Calculated properties

At the r2SCAN level, the 99Ru Mössbauer effect in BiMgRuO₆ [P3̄1c] shows a ruthenium isomer shift referenced to metallic ruthenium of 0.13 mm/s, an eQV_zz(Ru) of 0.06 mm/s, an electric field gradient (EFG) Vzz at ruthenium nuclei of 0.76 ×10²¹ V/m² and an EFG asymmetry parameter η at the Ru site of 0.41. At the r2SCAN level, Ce₄N₂Te₂S [C2/m] shows a volume of 25.4 Å³ per atom.